{"formula": "tin monoxide", "sg": "Pbcm", "case": "sheet, thickness 1 layer", "xc": "rev-vdW-DF2", "mean distance to the nearest neighbour [Å]": 2.144, "height between the outermost atoms [Å]": 2.669, "lattice constant a [Å]": 4.478, "lattice constant b [Å]": 5.597}
{"formula": "PdNiSi2", "sg": "Pmc21", "case": "(010) surface, 11.9 Å film", "xc": "PBE", "mean distance to the nearest neighbour [Å]": 2.350, "distance between the film's outermost nuclei [Å]": 10.70, "shortest distance between two atoms [Å]": 2.306}
{"formula": "InGa2N3", "sg": "Cm", "case": "(010) surface, 5.0 Å film", "xc": "PBE", "mean distance to the nearest neighbour [Å]": 1.937, "distance between the film's outermost nuclei [Å]": 3.341, "shortest distance between two atoms [Å]": 1.865}
{"formula": "(10-10)-oriented CuPt-type PtAg surface", "case": "4.9 Å thin film", "xc": "PBE", "mean distance to the nearest neighbour [Å]": 2.705, "distance between the film's outermost nuclei [Å]": 4.171, "shortest distance between two atoms [Å]": 2.635}
{"formula": "(010)-oriented ordered Nb0.5Ta0.5Si surface", "sg": "Amm2", "case": "9.8 Å thin film", "xc": "PBE", "mean distance to the nearest neighbour [Å]": 2.603, "distance between the film's outermost nuclei [Å]": 7.992, "shortest distance between two atoms [Å]": 2.556}
{"formula": "Hf2Se3Te", "sg": "Cm", "case": "sheet, 1 layer", "xc": "PBE+D3(BJ)", "mean distance to the nearest neighbour [Å]": 2.703, "height between the outermost atoms [Å]": 3.439, "lattice constant a [Å]": 3.768, "lattice constant b [Å]": 6.535}
{"formula": "(100)-oriented TiTa surface", "sg": "Cmmm", "case": "9.7 Å thin film", "xc": "PBEsol", "mean distance to the nearest neighbour [Å]": 2.737, "distance between the film's outermost nuclei [Å]": 7.892, "shortest distance between two atoms [Å]": 2.701}
{"formula": "NiO", "sg": "P42/mmc", "case": "(101) surface, 12.1 Å film", "xc": "PBEsol", "mean distance to the nearest neighbour [Å]": 1.837, "distance between the film's outermost nuclei [Å]": 10.83, "shortest distance between two atoms [Å]": 1.765}
{"formula": "SbScSe2Te", "sg": "R3m", "case": "sheet, 3L", "xc": "PBE+D3(BJ)", "mean distance to the nearest neighbour [Å]": 2.798, "height between the outermost atoms [Å]": 25.97, "mean spacing of the layers [Å]": 9.596}
{"formula": "(100)-oriented Ag2CuSn surface", "sg": "Pmn21", "case": "9.2 Å thin film", "xc": "PBEsol", "mean distance to the nearest neighbour [Å]": 2.764, "distance between the film's outermost nuclei [Å]": 7.125, "shortest distance between two atoms [Å]": 2.665}
{"formula": "(100)-oriented TiWTe8 surface", "sg": "P422", "case": "12.9 Å thin film", "xc": "PBEsol", "mean distance to the nearest neighbour [Å]": 2.829, "distance between the film's outermost nuclei [Å]": 10.69, "shortest distance between two atoms [Å]": 2.809}
{"formula": "(0001)-oriented α-quartz germanium dioxide surface", "case": "9.5 Å thin film", "xc": "PBEsol", "remark": "doubtful", "mean distance to the nearest neighbour [Å]": 1.760, "distance between the film's outermost nuclei [Å]": 7.151, "shortest distance between two atoms [Å]": 1.752}
{"formula": "(100)-oriented ScGaO3 surface", "sg": "Pnma", "case": "5.4 Å thin film", "xc": "PBE", "mean distance to the nearest neighbour [Å]": 1.913, "distance between the film's outermost nuclei [Å]": 4.466, "shortest distance between two atoms [Å]": 1.879}
{"formula": "MnCoB4", "sg": "Pmm2", "case": "(110) surface, 4.7 Å film", "xc": "PBEsol", "mean distance to the nearest neighbour [Å]": 1.768, "distance between the film's outermost nuclei [Å]": 3.029, "shortest distance between two atoms [Å]": 1.655}
{"formula": "(100)-oriented RuCuAl4 surface", "sg": "I422", "case": "5.9 Å thin film", "xc": "r2SCAN", "mean distance to the nearest neighbour [Å]": 2.491, "distance between the film's outermost nuclei [Å]": 4.671, "shortest distance between two atoms [Å]": 2.467}
{"formula": "(10-11)-oriented Li3Ga2 surface", "sg": "R-3m", "case": "10.9 Å thin film", "xc": "PBEsol", "mean distance to the nearest neighbour [Å]": 2.663, "distance between the film's outermost nuclei [Å]": 11.07, "shortest distance between two atoms [Å]": 2.629}
{"formula": "Ta2O5", "case": "(010) film, about 13 Å thick, with Se for the outermost O", "xc": "PBE", "mean distance to the nearest neighbour [Å]": 2.124, "height between the outermost atoms [Å]": 13.81, "distance from a replaced site to the nearest atom of the rest of the film [Å]": 2.578}
{"formula": "TiSSe", "sg": "P63mc", "case": "sheet, 2 layers", "xc": "PBE+D3(BJ)", "mean distance to the nearest neighbour [Å]": 2.453, "height between the outermost atoms [Å]": 8.892, "mean spacing of the layers [Å]": 5.893}
{"formula": "tantalum diboride", "case": "(11-20) film, ~9 Å thick, outermost Ta replaced by Nb", "xc": "PBEsol", "mean distance to the nearest neighbour [Å]": 1.972, "height between the outermost atoms [Å]": 7.713, "distance from a replaced site to the nearest atom of the rest of the film [Å]": 2.354}
{"formula": "BiSb3Se2Te4", "sg": "Pm", "case": "sheet, thickness 1 layer", "xc": "PBE+D3(BJ)", "mean distance to the nearest neighbour [Å]": 2.981, "height between the outermost atoms [Å]": 7.152, "lattice constant a [Å]": 4.189, "lattice constant b [Å]": 7.266}
{"formula": "(10-10)-oriented ScAuGe surface", "sg": "P63mc", "case": "11.2 Å thin film", "xc": "PBEsol", "mean distance to the nearest neighbour [Å]": 2.657, "distance between the film's outermost nuclei [Å]": 10.03, "shortest distance between two atoms [Å]": 2.568}
{"formula": "cobalt", "case": "(0001) film, ~10 Å thick, outermost Co replaced by Cu", "xc": "PBE", "mean distance to the nearest neighbour [Å]": 2.478, "height between the outermost atoms [Å]": 8.283, "distance from a replaced site to the nearest atom of the rest of the film [Å]": 2.570}
{"formula": "(001)-oriented C54 titanium disilicide surface", "sg": "Fddd", "case": "10.7 Å thin film", "xc": "PBE", "mean distance to the nearest neighbour [Å]": 2.527, "distance between the film's outermost nuclei [Å]": 8.585, "shortest distance between two atoms [Å]": 2.499}
{"formula": "(10-10)-oriented YSc2N3 surface", "sg": "P-3m1", "case": "5.6 Å thin film", "xc": "PBEsol", "mean distance to the nearest neighbour [Å]": 2.021, "distance between the film's outermost nuclei [Å]": 4.151, "shortest distance between two atoms [Å]": 1.978}
{"formula": "(010)-oriented Ru3Al surface", "sg": "Immm", "case": "8.6 Å thin film", "xc": "PBEsol", "mean distance to the nearest neighbour [Å]": 2.569, "distance between the film's outermost nuclei [Å]": 7.734, "shortest distance between two atoms [Å]": 2.535}
{"formula": "BaZrTe6", "sg": "Amm2", "case": "sheet, thickness 1 layer", "xc": "PBE+D3(BJ)", "mean distance to the nearest neighbour [Å]": 3.096, "height between the outermost atoms [Å]": 9.624, "lattice constant a [Å]": 4.308, "lattice constant b [Å]": 4.353}
{"formula": "(11-20)-oriented iron palladium surface", "sg": "R-3m", "case": "5.3 Å thin film", "xc": "PBEsol", "mean distance to the nearest neighbour [Å]": 2.486, "distance between the film's outermost nuclei [Å]": 4.024, "shortest distance between two atoms [Å]": 2.408}
{"formula": "(10-10)-oriented ordered HgS0.5Se0.5 surface", "sg": "P63mc", "case": "11.3 Å thin film", "xc": "PBE", "mean distance to the nearest neighbour [Å]": 2.562, "distance between the film's outermost nuclei [Å]": 10.38, "shortest distance between two atoms [Å]": 2.420}
{"formula": "HgSbSeS2", "case": "sheet", "xc": "PBEsol", "mean distance to the nearest neighbour [Å]": 2.415, "height between the outermost atoms [Å]": 5.315, "lattice constant a [Å]": 6.474, "lattice constant b [Å]": 6.519, "mean distance from S to its nearest neighbour [Å]": 2.373, "mean distance from Se to its nearest neighbour [Å]": 2.476}
{"formula": "(100)-oriented TaWO4 surface", "sg": "Cmmm", "case": "10.5 Å thin film", "xc": "PBEsol", "mean distance to the nearest neighbour [Å]": 1.969, "distance between the film's outermost nuclei [Å]": 9.813, "shortest distance between two atoms [Å]": 1.872}
{"formula": "TaNbAsP", "sg": "P3m1", "case": "(11-20) surface, 10.1 Å film", "xc": "PBE", "mean distance to the nearest neighbour [Å]": 2.521, "distance between the film's outermost nuclei [Å]": 8.773, "shortest distance between two atoms [Å]": 2.435}
{"formula": "ZrSnS4", "sg": "P2/m", "case": "sheet, 2L", "xc": "PBE+D3(BJ)", "mean distance to the nearest neighbour [Å]": 2.554, "height between the outermost atoms [Å]": 8.747, "mean spacing of the layers [Å]": 5.794}